Simulation summary

formula & symmetry & functional & remark & highest zone-center phonon [cm-1] \\
\hline
NaBiTi2O6 & Pmm2 & PBEsol & doubtful: it relaxed to a cell whose proportions differ from the given one's by over 8%; without LO-TO splitting & 782 \\